| compound | symmetry | system | method | remark | result |
|---|---|---|---|---|---|
| 4H-SiC | - | defect pair of a scandium-on-silicon substitution and a fluorine-on-carbon substitution (ScSi–FC), 4H polytype, charge 0, C1 but nearly Cs symmetry, atom: the defect's F, with 1 Si and 1 Sc as neighbours | r2SCAN | - | bond angle Si-F-Sc 139 degrees |
| Si(100)-(2×1):Cl with one Cl on each dimer atom | - | etch step (*O)2(*SiCl)SiCl + Cl(g) → (*O)2SiCl2 + *SiCl• (Cl• breaking the Si-Si dimer bond; O inserted in two of its back bonds), in-plane supercell area: 1.18 nm2 | HSE06-D3(BJ)//r²SCAN+rVV10 | not checked against measurements; its electronic state is in doubt; without the halogen atom's spin-orbit coupling | reaction energy (from the separated reactants to the product) -2.02 eV |
| the reaction Ru(C2H5)Cp(CO)2* → RuCp(CO)2* + C2H5* on Ru(0001) precovered with 3.1 C2H5 per nm² | - | 1.59 nm² cell | harmonic transition-state theory on r²SCAN+rVV10//rev-vdW-DF2 | the same calculation in rev-vdW-DF2 missed its lab check on clean surfaces' barriers; the barrier may be too high, as the path starts above the reactants' lowest state; any barrier to entering the layer is left out; may be too fast, as any rise to the separated fragments isn't counted | log10 of the reaction probability per collision from the gas (300 °C, if the layer doesn't block it) 0.0 |
| m-ZrO$_2$ | - | defect pair of a native oxygen interstitial and a hafnium-on-zirconium substitution (O$_\text{i}$–Hf$_\text{Zr}$), charge -1, spin 1/2, about C1 symmetry, nucleus: Hf with 7 O at 2.05 to 2.26 Å, part of the defect, 3.23 Å from the atom with the most spin | DD-PBE0 on HSE06 geometries | this charge is never the stable one | net spin on the atom (in its Voronoi cell) -0.005 electrons |
| hydroxylated α-cristobalite SiO$_2$(101) (single silanols, 4.9 OH/nm²) | - | O atom (in C3H9O4Si; bonded to H and O; donating an H bond to O) of the adsorbed product of the step O-SiHMe(OEt)* + O3 → O-SiMe(OEt)(OOOH)* (earlier: SiHMe(OEt)2 binds at O-H and loses OEt as EtOH), surface coverage 0.61 nm⁻² | PBEsol ΔSCF on r²SCAN+rVV10 geometries | not checked against measurements; the product may have lower forms; less sure, as electrons probably drifted into a level that the hole pulls down | core-level O 1s binding-energy shift (relative to O bonded to O in gaseous O3) -2.15 eV |
| amorphous InGaZnO$_4$ with a surface OH density of 6.9 nm⁻² | - | band of the Ga-O stretch of O bonded to Ga and W (mixed with the W-O stretch of O bonded to Ga and W; one mode per cell) at the reacting site after the step O-H* + O-WF5* → (O)2WF4* + HF (earlier: WF6 binds at O-H and loses F as HF), slab model with a cell area of 1.2 nm² | PBEsol | not checked against measurements; one small patch, and a learned potential made the glass; the product may have lower forms | infrared intensity (per cell, field normal to the surface) 11 km/mol |
| six-coordinated surface site of GaF$_3$(01$\bar{1}$2) | - | ligand transfer F* + TiCl4 → Cl* + TiFCl3, which hands Cl to a top Ga atom (originally bonded to 6 F), in-plane supercell area: 2.01 nm2 | HSE06-D3(BJ)//r²SCAN+rVV10 | not checked against measurements | energy of the most strongly bound state found (relative to the separated reactants) -1.84 eV; reaction energy (from the most strongly bound state found to the separated products) 1.60 eV |
| reaction Mo(PhEt)2* → Mo(cyclo[C(CHCH3)CHCHCHCHCH])(PhEt)* + H* on Mo(321) precovered with 7.8 O per nm² | - | 1.67 nm² cell, PhEt: ethylbenzene | harmonic transition-state theory on rev-vdW-DF2 | this method missed its lab check on clean surfaces' barriers; a pose with a barely broken bond is lower; an adsorbate's ring lies on the surface, and has nearly left its metal; an adsorbed state may be short-lived; may be too fast, as any rise to the separated fragments isn't counted | log10 of the forward rate constant in s⁻¹ (200 °C) 7.9; log10 of the forward rate constant in s⁻¹ (300 °C) 8.7; log10 of the forward rate constant in s⁻¹ (400 °C) 9.2 |
| amorphous In-Ga-Zn-O (In:Ga:Zn = 2:1:3) | - | In atom (bonded to 5 O; 2.94 Å from the defect) at interstitial H (charge -1; as H on metal; nearest metals In at 1.9 Å, In at 2.5 Å, In at 2.5 Å, Zn at 2.5 Å and Ga at 2.7 Å) | r2SCAN | not checked against measurements; a learned potential made the glass; usually not the lowest form at this charge; without the cell's charged background, about 0.2 eV higher per unit of positive charge; with the core hole its sign may differ | initial-state In 1s binding-energy shift (relative to its element's mean in the defect-free film) -0.23 eV; initial-state In 1s binding-energy shift (relative to the same atom without the defect) -0.01 eV |
| m-HfO$_2$ | - | defect pair of hydrogen at an interstitial site and a scandium-on-hafnium substitution (H$_\text{i}$–Sc$_\text{Hf}$), charge -1, spin 1/2, about C1 symmetry, nucleus: H with 1 O at 0.99 Å, 1 Hf at 2.35 Å and 1 Sc at 2.38 Å, part of the defect, 2.35 Å from the atom with the most spin | PBEsol on HSE06 geometries | this charge is never the stable one | isotropic ¹H hyperfine coupling a 0.63 MHz; axial ¹H hyperfine coupling b (A∥ = a + 2b) 9.52 MHz; net spin on the atom (in its Voronoi cell) 0.152 electrons |
| interstitial O atom near the interface of Al$_2$SiO$_5$ with GaN(0001) | - | 1.3 Å into the GaN from interface 2, the N face, (000-1), of GaN against Al2SiO5, bonded to 4 Ga at charge +2, bonded to 3 Ga at charge -2, Fermi level at the VBM of GaN, against O2 molecules | HISS | one site in one model; not checked against measurements | formation energy (charge +1) -1.10 eV; formation energy (charge 0) 0.40 eV |
| product complex for the gas-phase abstraction reaction Zn(C$_2$H$_5$)$_2$ + NH$_2$ → Zn(C$_2$H$_4$)(C$_2$H$_5$) + NH$_3$ | - | total electron spin 1/2 | ωB97X-D3(BJ) | - | C-H distance (bond that the reaction breaks) 3.18 Å; C-H Mayer bond order (bond that the reaction breaks) 0.00; N-H distance (bond that the reaction forms) 1.01 Å; N-H Mayer bond order (bond that the reaction forms) 0.98 |
| bare CoSi$_2$(111) slab whose topmost trilayer is Si–Co–Si | - | C atom (bonded to N and 2 C; one of 2 alike) of intact adsorbed benzotriazole, surface coverage 0.91 nm⁻² | r²SCAN ΔSCF on r²SCAN+rVV10 geometries | its lab check passed, but had no case like this | core-level C 1s binding energy (from the Fermi level, calibrated to one measured line) 286.08 eV |
| Ga-Zn-O in the amorphous phase (Ga:Zn at. ratio 1:5) | - | Zn atom (bonded to 4 O; 3.36 Å from the defect) at an O vacancy holding one H (charge -1; as H on metal; the missing O was bonded to 4 Zn; nearest metals Zn at 1.6 Å, Zn at 1.7 Å, Zn at 1.7 Å, Zn at 2.2 Å and Zn at 3.5 Å) | r2SCAN | not checked against measurements; a learned potential made the glass; metals trap two of the electrons, and in HSE06 such forms are almost never as stable as charge +1; without the cell's charged background, about 0.2 eV higher per unit of positive charge; with the core hole its sign may differ | initial-state Zn 1s binding-energy shift (relative to its element's mean in the defect-free film) -0.14 eV; initial-state Zn 1s binding-energy shift (relative to the same atom without the defect) -0.11 eV |
| an O vacancy holding one H in amorphous In-W-Zn oxide (In:W:Zn = 3:1:2) | - | charge +1, with H bonded to In at 1.85 Å, Zn at 1.94 Å, and 2.82 Å from the nearest O | r2SCAN | a learned potential made the glass; this method's wavenumbers just missed their lab check | highest harmonic wavenumber of H 1369 cm-1; Bader charge of H -0.47 e |
| F-43m AlSb containing 5.4×10²⁰ cm⁻³ of Be_Al defects (3.12% of Al sites) | - | ordered neutral dopants, r2SCAN+rVV10 lattice parameters of the pristine host, spin-orbit coupling neglected | LAK on r²SCAN geometries | not checked against measurements | computed band gap of the undoped host 1.645 eV |
| an extra Bi atom in amorphous TiB2 | - | relaxed from the largest voids, mean over sites | RPBE on r²SCAN geometries | the same calculation in r2SCAN missed its lab check; a learned potential made the glass; the glass settled further at some sites; single hops understate the barrier to diffusion | barrier of the easiest single hop 4.59 eV |
| rutile TiO$_2$ | - | tantalum-on-titanium substitution (TaTi), charge 0, spin 1/2, about C2v symmetry, nucleus: Ti with 6 O at 2.00 to 2.03 Å, with the most spin | PBEsol on HSE06 geometries | the defect's images may have set the spin's place | net spin on the atom (in its Voronoi cell) 0.378 electrons |
| Si–Si bond scission by OH⁻ in water for the silicon model cluster Si(OH)$_3$–Si(SiH$_3$)$_3$ | - | 3 additional explicit water molecules, 1 M etchant, associative mechanism | PBE0-D3(BJ)/SMD//B3LYP-D4 | this method missed its lab check; in ωB97M-V/SMD it lies below a neighboring minimum, so is no barrier from that side | Gibbs energy of the second transition state relative to the separated reactants (Si-Si breaks, 25 °C) 8.9 kJ/mol |
| F-43m InSb containing 9.0×10²⁰ cm⁻³ of Ge_Sb defects (6.25% of Sb sites) | - | ordered neutral dopants, r2SCAN+rVV10 lattice parameters of the pristine host, spin-orbit coupling neglected | TASK on r²SCAN geometries | the same calculation in HSE06 missed its lab check | rise of the absorption edge (undoped host with as many holes in rigid bands) 0.624 eV; optical effective mass (undoped host with as many holes in rigid bands) 0.387 m_e; unscreened plasma energy (undoped host with as many holes in rigid bands) 1.79 eV |
| amorphous In-Ga-Zn-O (In:Ga:Zn = 1:1:4) | - | Zn atom (bonded to 4 O at 1.93 to 2.09 Å) (the higher in coupling of 2 such), quenched sample no. 6, free of defects | r²SCAN with semicore states | such values missed their lab check; a learned potential made the glass | quadrupole coupling C_Q of ⁶⁷Zn 16.5 MHz |
| isolated Ru adatom on monolayer WS$_2$ under 3% biaxial tensile strain | - | - | r²SCAN+rVV10 | - | distance to the nearest S atom (at its lowest site) 2.28 Å; height above the clean surface's outermost atom (at its lowest site) 1.18 Å; Bader charge (at its lowest site) 0.38 e; magnitude of its Hirshfeld spin moment (at its lowest site) 1.45 μB |
| gas-phase ion-pair formation e⁻ + SiF2(OtBu) → SiF2⁻ + OtBu⁺ (rearranged) + e⁻ | - | - | CCSD(T)//ωB97X-D3(BJ) | not checked against measurements | thermochemical threshold energy at 0 K 8.66 eV |
| h-BN | P63/mmc | Be on B's site, net spin 1 μB at charge 0 and 0 μB at charge -1 | HISS | such values missed their lab check | vertical emission energy if radiative (electron capture at charge 0) 4.66 eV; vertical photoionization energy (electron release from charge -1) 5.71 eV; vertical emission energy if radiative (hole capture at charge -1) 0.55 eV; vertical photoionization energy (hole release from charge 0) 1.60 eV |